Calculated properties

- skutterudite RhP<sub>3</sub>, r2SCAN structure: HSE06 + Boltzmann transport with a constant mean free path (remark: the same calculation in r2SCAN missed its lab check; its Fermi surface is small, so slight doping could change this greatly; the mean Hall coefficient's sign depends on the scattering that is assumed) Hall carrier density at 295 K from the absolute value of the average Hall coefficient 0.0190 ×10²² cm⁻³, Hall mobility μ<sub>H</sub> at 295 K per nanometer of mean free path 3.16 cm2/V·s